CuAgIn4Sn4 (Amm2)
functional: LDA
remark: doubtful: it includes the strain energy of another functional's geometry
mixing energy relative to AgIn2Sn2 and CuIn2Sn2 in the Fmm2 structure: 11.09 meV atom⁻¹